Simulation summary

According to HSE06+SOC, holes in Li4P2S6 (space group P-3m1) has a thermopower at room temperature for a doping level of 1e+18 cm⁻³ of 525 μV/K, a thermopower at room temperature for a doping level of 1e+19 cm⁻³ of 328 μV/K, a thermopower at room temperature for a doping level of 1e+20 cm⁻³ of 149 μV/K and a thermopower at room temperature for a doping level of 1e+21 cm⁻³ of 38 μV/K.
According to HSE06+SOC, p-type transport in La$_3$YS$_6$ (space group R$\bar{3}$) has a thermopower at room temperature for a doping level of 1e+18 cm⁻³ of 577 μV/K, a thermopower at room temperature for a doping level of 1e+19 cm⁻³ of 382 μV/K, a thermopower at room temperature for a doping level of 1e+20 cm⁻³ of 212 μV/K and a thermopower at room temperature for a doping level of 1e+21 cm⁻³ of 88 μV/K.
According to r2SCAN+SOC, conduction-band electrons in pyrochlore La$_2$Ti$_2$O$_7$ (space group Fd$\bar{3}$m) has a thermopower at room temperature for a doping level of 1e+18 cm⁻³ of -569 μV/K, a thermopower at room temperature for a doping level of 1e+19 cm⁻³ of -372 μV/K, a thermopower at room temperature for a doping level of 1e+20 cm⁻³ of -193 μV/K and a thermopower at room temperature for a doping level of 1e+21 cm⁻³ of -103 μV/K.
According to HSE06+SOC, p-type transport in fluorite-type BaF$_2$ (remark: The holes are so heavy that they may hop rather than move in bands, which the calculation assumes) has a thermopower at room temperature for a doping level of 1e+18 cm⁻³ of 884 μV/K, a thermopower at room temperature for a doping level of 1e+19 cm⁻³ of 685 μV/K, a thermopower at room temperature for a doping level of 1e+20 cm⁻³ of 487 μV/K and a thermopower at room temperature for a doping level of 1e+21 cm⁻³ of 288 μV/K.
At the r2SCAN+SOC level, p-type transport in low clinoenstatite MgSiO$_3$ (remark: The holes are so heavy that they may hop rather than move in bands, which the calculation assumes) shows a thermopower at room temperature for a doping level of 1e+18 cm⁻³ of 706 μV/K, a thermopower at room temperature for a doping level of 1e+19 cm⁻³ of 508 μV/K, a thermopower at room temperature for a doping level of 1e+20 cm⁻³ of 311 μV/K and a thermopower at room temperature for a doping level of 1e+21 cm⁻³ of 124 μV/K.
According to r2SCAN+SOC, conduction-band electrons in ZrSn$_2$O$_6$ (space group P$\bar{3}$1m) has a thermopower at room temperature for a doping level of 1e+18 cm⁻³ of -377 μV/K, a thermopower at room temperature for a doping level of 1e+19 cm⁻³ of -189 μV/K, a thermopower at room temperature for a doping level of 1e+20 cm⁻³ of -60 μV/K and a thermopower at room temperature for a doping level of 1e+21 cm⁻³ of -78 μV/K.
According to HSE06+SOC, electrons in SnSi2O6 (space group C2/c) has a thermopower at room temperature for a doping level of 1e+18 cm⁻³ of -400 μV/K, a thermopower at room temperature for a doping level of 1e+19 cm⁻³ of -210 μV/K and a thermopower at room temperature for a doping level of 1e+20 cm⁻³ of -67 μV/K.
According to r2SCAN+SOC, conduction-band electrons in Ag$_2$InF$_5$ (space group Cmcm) has a thermopower at room temperature for a doping level of 1e+18 cm⁻³ of -410 μV/K, a thermopower at room temperature for a doping level of 1e+19 cm⁻³ of -219 μV/K and a thermopower at room temperature for a doping level of 1e+20 cm⁻³ of -71 μV/K.
At the r2SCAN+SOC level, conduction-band electrons in NaBe$_4$SbO$_7$ (space group P6$_3$mc) shows a thermopower at room temperature for a doping level of 1e+18 cm⁻³ of -448 μV/K, a thermopower at room temperature for a doping level of 1e+19 cm⁻³ of -258 μV/K, a thermopower at room temperature for a doping level of 1e+20 cm⁻³ of -119 μV/K and a thermopower at room temperature for a doping level of 1e+21 cm⁻³ of -34 μV/K.
At the HSE06+SOC level, conduction-band electrons in RuSi$_4$P$_4$ (space group P1) shows a thermopower at room temperature for a doping level of 1e+18 cm⁻³ of -484 μV/K, a thermopower at room temperature for a doping level of 1e+19 cm⁻³ of -291 μV/K, a thermopower at room temperature for a doping level of 1e+20 cm⁻³ of -135 μV/K and a thermopower at room temperature for a doping level of 1e+21 cm⁻³ of -53 μV/K.
According to HSE06+SOC, conduction-band electrons in Ca(OH)$_2$ (space group P2$_1$/c) has a thermopower at room temperature for a doping level of 1e+18 cm⁻³ of -399 μV/K, a thermopower at room temperature for a doping level of 1e+19 cm⁻³ of -209 μV/K and a thermopower at room temperature for a doping level of 1e+20 cm⁻³ of -66 μV/K.
According to HSE06+SOC, electrons in Sb3AsTe6 (space group P21/m) has a thermopower at room temperature for a doping level of 1e+18 cm⁻³ of -345 μV/K, a thermopower at room temperature for a doping level of 1e+19 cm⁻³ of -168 μV/K, a thermopower at room temperature for a doping level of 1e+20 cm⁻³ of -41 μV/K and a thermopower at room temperature for a doping level of 1e+21 cm⁻³ of -18 μV/K.
According to HSE06+SOC, conduction-band electrons in Au$_2$O(SeO$_3$)$_2$ (space group Pba2) has a thermopower at room temperature for a doping level of 1e+18 cm⁻³ of -503 μV/K, a thermopower at room temperature for a doping level of 1e+19 cm⁻³ of -307 μV/K, a thermopower at room temperature for a doping level of 1e+20 cm⁻³ of -132 μV/K and a thermopower at room temperature for a doping level of 1e+21 cm⁻³ of -41 μV/K.
According to HSE06+SOC, p-type transport in NH$_4$AsO$_2$ (space group P2$_1$/c) has a thermopower at room temperature for a doping level of 1e+18 cm⁻³ of 673 μV/K, a thermopower at room temperature for a doping level of 1e+19 cm⁻³ of 475 μV/K, a thermopower at room temperature for a doping level of 1e+20 cm⁻³ of 280 μV/K and a thermopower at room temperature for a doping level of 1e+21 cm⁻³ of 110 μV/K.
At the HSE06+SOC level, conduction-band electrons in CaLaAl$_3$O$_7$ (space group P2$_1$) shows a thermopower at room temperature for a doping level of 1e+18 cm⁻³ of -408 μV/K, a thermopower at room temperature for a doping level of 1e+19 cm⁻³ of -217 μV/K and a thermopower at room temperature for a doping level of 1e+20 cm⁻³ of -71 μV/K.
According to r2SCAN+SOC, p-type transport in NASICON-type AgTi$_2$(PO$_4$)$_3$ has a thermopower at room temperature for a doping level of 1e+18 cm⁻³ of 680 μV/K, a thermopower at room temperature for a doping level of 1e+19 cm⁻³ of 482 μV/K, a thermopower at room temperature for a doping level of 1e+20 cm⁻³ of 291 μV/K and a thermopower at room temperature for a doping level of 1e+21 cm⁻³ of 134 μV/K.
At the r2SCAN+SOC level, conduction-band electrons in Sr$_4$(CN$_2$)N$_2$ (space group Pnma) shows a thermopower at room temperature for a doping level of 1e+18 cm⁻³ of -395 μV/K, a thermopower at room temperature for a doping level of 1e+19 cm⁻³ of -206 μV/K and a thermopower at room temperature for a doping level of 1e+20 cm⁻³ of -67 μV/K.
According to HSE06+SOC, holes in AgAuP3 (space group C2/m) has a thermopower at room temperature for a doping level of 1e+18 cm⁻³ of 387 μV/K, a thermopower at room temperature for a doping level of 1e+19 cm⁻³ of 198 μV/K, a thermopower at room temperature for a doping level of 1e+20 cm⁻³ of 70 μV/K and a thermopower at room temperature for a doping level of 1e+21 cm⁻³ of 29 μV/K.
At the HSE06+SOC level, electrons in Y2MgTe4 (space group C2/m) shows a thermopower at room temperature for a doping level of 1e+18 cm⁻³ of -540 μV/K, a thermopower at room temperature for a doping level of 1e+19 cm⁻³ of -347 μV/K, a thermopower at room temperature for a doping level of 1e+20 cm⁻³ of -182 μV/K and a thermopower at room temperature for a doping level of 1e+21 cm⁻³ of -53 μV/K.
According to r2SCAN+SOC, conduction-band electrons in SrB$_6$ (space group Pm$\bar{3}$m) (remark: The undoped crystal's own electrons and holes change the coefficient by 10 μV/K or more up to 10¹⁹ per cm³ at 300 K, up to 10²⁰ at 600 K and up to 10²⁰ at 900 K, and the second set's often at heavier doping and lower temperature too. Those values, of which some even have their sign reversed, hang on the gap, and on giving electrons and holes the same relaxation time. r2SCAN usually makes a gap too narrow. HSE06 gives these bands a gap of 0.41 eV) has a thermopower at room temperature for a doping level of 1e+18 cm⁻³ of 3 μV/K, a thermopower at room temperature for a doping level of 1e+19 cm⁻³ of -73 μV/K and a thermopower at room temperature for a doping level of 1e+20 cm⁻³ of -77 μV/K.
At the r2SCAN+SOC level, p-type transport in Ca$_2$MgMoO$_6$ (space group P2$_1$/c) (remark: The holes are so heavy that they may hop rather than move in bands, which the calculation assumes) shows a thermopower at room temperature for a doping level of 1e+18 cm⁻³ of 802 μV/K, a thermopower at room temperature for a doping level of 1e+19 cm⁻³ of 604 μV/K, a thermopower at room temperature for a doping level of 1e+20 cm⁻³ of 406 μV/K and a thermopower at room temperature for a doping level of 1e+21 cm⁻³ of 215 μV/K.
According to r2SCAN+SOC, holes in Cd4TeSe3 (space group R3m) (remark: The undoped crystal's own electrons and holes change the coefficient by 10 μV/K or more up to 10¹⁹ per cm³ at 600 K and up to 10¹⁹ at 900 K, and the second set's often at heavier doping and lower temperature too. Those values, of which some even have their sign reversed, hang on the gap, and on giving electrons and holes the same relaxation time. r2SCAN usually makes a gap too narrow. HSE06 gives these bands a gap of 0.63 eV) has a thermopower at room temperature for a doping level of 1e+18 cm⁻³ of 405 μV/K, a thermopower at room temperature for a doping level of 1e+19 cm⁻³ of 210 μV/K and a thermopower at room temperature for a doping level of 1e+20 cm⁻³ of 48 μV/K.
At the r2SCAN+SOC level, p-type transport in BaLaCuTe$_2$Se (space group Cmcm) (remark: The undoped crystal's own electrons and holes change the coefficient by 10 μV/K or more up to 10¹⁸ per cm³ at 900 K, and the second set's often at heavier doping and lower temperature too. Those values hang on the gap, and on giving electrons and holes the same relaxation time. r2SCAN usually makes a gap too narrow. HSE06 gives these bands a gap of 1.22 eV) shows a thermopower at room temperature for a doping level of 1e+18 cm⁻³ of 461 μV/K, a thermopower at room temperature for a doping level of 1e+19 cm⁻³ of 272 μV/K, a thermopower at room temperature for a doping level of 1e+20 cm⁻³ of 127 μV/K and a thermopower at room temperature for a doping level of 1e+21 cm⁻³ of 37 μV/K.
According to r2SCAN+SOC, conduction-band electrons in BeSiAsP (space group Cc) has a thermopower at room temperature for a doping level of 1e+18 cm⁻³ of -501 μV/K, a thermopower at room temperature for a doping level of 1e+19 cm⁻³ of -305 μV/K, a thermopower at room temperature for a doping level of 1e+20 cm⁻³ of -126 μV/K and a thermopower at room temperature for a doping level of 1e+21 cm⁻³ of -36 μV/K.